Calculated properties

Al4 S1 Se1 Te2 in #156, (0001) in-plane biaxial strain of +3%, no out-of-plane cell relaxation / PBE+D3(BJ) (remark: without LO-TO splitting) / highest phonon wavenumber at q = 0 (without LO–TO splitting): 437 1/cm